Compound	System	Functional	Remark	Result
OH-terminated amorphous InGaZnO$_{4}$ (6.9 OH nm⁻²)	reaction O-[C3H9Si]* + MoO2Cl2 → O-MoO2Cl* + [C3H9Si]Cl at a full inhibitor layer of (dimethylamino)trimethylsilane (bound by SiMe3(NMe2) + H* → SiC3H9* + C2H7N; 3.4 per nm²), less one molecule per cell,, supercell area of 1.16 nm²	optB88-vdW//r²SCAN+rVV10	not checked against measurements; one patch of a glass that a learned potential made; other bonds change too; the slab has a lower form	ΔE, separated reactants → adsorbed products -0.86 eV; overall energy change of reaction from isolated reactants to isolated products -0.27 eV
dissociation of Pt(acac)2* into Pt(acac)* and acac* on the Pt(111) surface	acac: acetylacetonate	rev-vdW-DF2	this method puts whole depositions too far uphill	reaction energy with each species adsorbed separately 0.47 eV
decomposition of adsorbed MoO$_{2}$(NH)Br$_{2}$ to adsorbed MoO$_{2}$Br$_{2}$ and NH over the Mo/N-terminated (001) surface of β-Mo$_{2}$N	-	optB88-vdW//rev-vdW-DF2	this method puts whole depositions too far uphill	reaction energy with each species adsorbed separately -1.34 eV
CH$_{3}$CHCH$_{2}$* → CH$_{3}$CHCH* + H* on Ir(111)	-	optB88-vdW//rev-vdW-DF2	not checked against measurements	reaction energy with each species adsorbed separately -0.15 eV
the reaction CHCCH* + O* → CHCC* + OH* on Mo(321)	-	RPBE//rev-vdW-DF2	not checked against measurements	reaction energy with each species adsorbed separately 0.12 eV
BH$_{2}$* → BH* + H* on Rh(111)	-	rev-vdW-DF2	not checked against measurements	reaction energy with each species adsorbed separately -0.19 eV
otherwise H-covered Si(001) with a (2×1) reconstruction	reaction BH3(g) → BH2* + H* (dissociative adsorption) at the two atoms of one dimer (bare Si and bare Si), surface supercell of 2.36 nm²	HSE06-D3(BJ)//r²SCAN+rVV10 with a ωB97M-V cluster correction	not checked against measurements	reaction energy relative to the separated reactants -2.21 eV
surface reaction AlCl* ⟶ Al* + Cl* on the Al/Sc-terminated Al$_{3}$Sc(111) slab	-	rev-vdW-DF2	this method puts whole depositions too far uphill	reaction energy with each species adsorbed separately -0.08 eV